1. Si$_{0.5}$Ge$_{0.5}$(100) 2×1 with a single F bonded to each dimer atom, etch step (*Ge)2SiF2 + HF(g) → (*Ge)SiF3 + *GeH (HF breaking the Si-Ge back bond; once the site has reacted with 1 F2), initial bond lengths at one Si site: Si–F 1.58 and 1.59 Å, Si–Ge 2.37 and 2.37 Å, cell area 1.22 nm²: r²SCAN+rVV10 (remark: one random arrangement of the alloy) interatomic Si-F distance in the activated complex (bond made by the reaction) 1.78 Å, interatomic Ge-H distance in the activated complex (bond made by the reaction) 1.87 Å, fluorine-hydrogen distance in the transition-state geometry, for the bond that breaks 1.12 Å, silicon-germanium distance in the transition-state geometry, for the bond that breaks 2.84 Å, lower bound on ν‡, the imaginary frequency at the saddle point 705 1/cm
2. Si(110), with one H on each top Si atom, etch step (*Si)(*SiH)2SiF + HF(g) + H2O(g) → (*SiH)2SiF2 + *SiH + H2O(g) (HF breaking the Si-Si back bond, with H2O as the proton's relay), 1.25 nm² cell: r²SCAN+rVV10 (remark: the saddle covers only part of the step) Si-F distance at the transition state (a bond that the reaction forms) 1.67 Å, O-H distance at the transition state (a bond that the reaction forms) 1.02 Å, Si-H distance at the transition state (a bond that the reaction forms) 2.72 Å, fluorine–hydrogen separation in the transition state for the bond that breaks 1.43 Å, oxygen–hydrogen separation in the transition state for the bond that breaks 0.99 Å, scissile Si–Si bond length in the transition-state geometry 3.78 Å
3. single-silanol-terminated (101) surface of α-cristobalite SiO$_2$ with a hydroxyl density of 4.9 nm⁻², etch step (*NH)(*O)2SiF + CH3F(g) → (*NH)(*O)SiF2 + *OCH3 (CH3F breaking the Si-O back bond; NH in place of one of the site's O neighbours), computational cell spanning 1.63 nm² in the surface plane: r²SCAN+rVV10 Si-F distance at the transition state (a bond that the reaction forms) 1.73 Å, O-C distance at the transition state (a bond that the reaction forms) 2.36 Å, fluorine–carbon separation in the transition state for the bond that breaks 2.18 Å, silicon–oxygen separation in the transition state for the bond that breaks 1.75 Å, ν$_{imag}$(TS) (lower bound) 347 1/cm
4. NH$_2$/NH-terminated β-Si$_3$N$_4$(0001) (6.0 NH$_2$/nm², 6.0 NH/nm²), etch step (*N)2(*NH)SiF + HF(g) → (*N)2SiF2···*NH2 (HF adding across the Si-N back bond (to *NH); biaxially strained by -4%), computational cell spanning 1.38 nm² in the surface plane: r²SCAN+rVV10 Si-F distance at the transition state (a bond that the reaction forms) 2.26 Å, N-H distance at the transition state (a bond that the reaction forms) 1.05 Å, fluorine–hydrogen separation in the transition state for the bond that breaks 1.49 Å, ν$_{imag}$(TS) (lower bound) 264 1/cm